| Compound | Case | Functional | Remark | Result |
|---|---|---|---|---|
| Al substituting for Cu at the (112)[1-10] symmetric tilt grain boundary in θ-CuAl2 | substituting for Cu 0.2 Å from the boundary plane, one antisite atom per 0.83 nm² | DFT-r2SCAN | not checked against measurements; the antisite atom relaxes over 1 Å off that site | segregation energy E_seg (zero: solute substituting in bulk CuAl2, negative: bound) 0.20 eV |
| S substituting for Al at the metastable form of the coincidence interface of Al-terminated θ-CuAl2(001) with Ta-terminated WC-type TaN(0001) | one solute atom per 1.08 nm², matched at 3:15 surface cells, rotated by 15°, TaN strained by 0.1% and -3.7% | DFT-PBEsol | not checked against measurements; an idealized interface, with no sites tried inside the TaN; the clean interface may be only metastable | solute segregation energy to the energetically preferred site from a substitutional site in bulk CuAl2 (negative if bound) -1.05 eV |